## K2O in Pnma
r²SCAN+D4 results
frequency of the lowest Γ-point optical mode (negative values denote imaginary frequencies): 68.28 1/cm
average high-frequency dielectric constant: 3.021
zero-frequency electronic refractive index (directional average): 1.738

## Cu2TeI6 in No. 148
HSE06+D3 results
calculated energy band gap: 2.11 eV

## CdZn2S3 in No. 119, +2.25% biaxial strain in the (001) plane
PBEsol results
electron effective mass m*: 0.15 m_e

## Sn4AsI3Br2 in No. 12
r2SCAN results
mean atomic volume: 36.6 A^3/atom

## Na3Sr3P2Sb in No. 189
PBEsol results
incompressibility: 37 GPa

## MgCu2In2S5 in No. 8
HSE03 results
mean atomic volume: 21.8 A^3/atom

## NaAuZn2Sn in No. 107
SG4 results
mean atomic volume: 20.1 A^3/atom

## Ag2ZnVTe4 in No. 82
AM05 results
remark: doubtful: it includes the strain energy of another functional's geometry
heat of formation: -0.09 eV/atom

## Hf2GeC in P4/mmm
PBEsol results
remark: doubtful: the cell and its end members may not have kept one structure
enthalpy of mixing ΔH_mix from the Fm-3m end members HfC and HfGe: 471.8 meV atom⁻¹

## Zr4AgAu3Zn4 in No. 44
r2SCAN results
ρ_calc: 10.37 g cm⁻³
average nearest-neighbor distance: 2.729 Å
lattice parameter a: 4.535 Å
lattice parameter b: 11.91 Å
lattice parameter c: 7.861 Å
average nearest-neighbor distance around Ag (CN = 11): 2.901 Å

## ZnIn2SnO6 in No. 148
PET-OMat-S+D3(BJ) (machine-learned potential) results
mean atomic volume: 12.6 A^3/atom

## MgTaPt2 in No. 123
PET-MAD-S 1.6 (machine-learned potential) results
incompressibility: 147 GPa